When the (0001) facet of Cs2Rb6K6Si4Te3F24 (No. 166) is calculated with HSE06, as a correction to r2SCAN, the ionisation energy (IE) of the most stable crystal face calculated with HSE06 is 2.95 eV and the E_vac − EC (HSE06) is -0.03 eV.

We ran DFT-r2SCAN on Ti4Sn2O9 (No. 5) and found that its density is 4.43 g/cm3, its E_compound − E_competing phases is 107 meV/atom and its cohesive energy (E_coh) is 6.13 eV/atom.

We ran DFT-PBEsol on the (100) facet of CaNi4Al (No. 65) (treated as non-magnetic) and found that its surface formation energy is 1.8 J/m².

We ran r2SCAN+rVV10 on the (021) facet of Ni3B (trinickel boride) (No. 62) (treated as non-magnetic) and found that its surface formation energy is 2.9 J/m².

We ran DFT-r2SCAN on Cs2Zr7Ta2C6Bi4 (P-1) and found that its elastic shear modulus is 29 GPa and its E is 71 GPa.

We ran r2SCAN+rVV10 on Li2InGaSi2Te2Se6 (No. 1) and found that its bulk modulus B is 30 GPa.

When Li2Si4O9 (P21/c) is calculated with DFT-HSE06, the computed bandgap energy is 7.2 eV.

We ran DFT-r2SCAN on the (111) facet of LaNiPdP2 (No. 129) (treated as non-magnetic) and found that its surface formation energy is 1.1 J/m².